Simulation summary

Calculations on WMoN$_2$ (Imm2) (under uniaxial strain of +2% in the [100] direction) with PET-OMAD-S (machine-learned potential) yield a volume per atom of 10.1 Å^3/atom.
Calculations on CrMnSe$_2$ (P-3m1) (at a pressure of 10 GPa) with GGA-PBE (remark: not the ground state) yield a volume per atom of 16.4 Å^3/atom.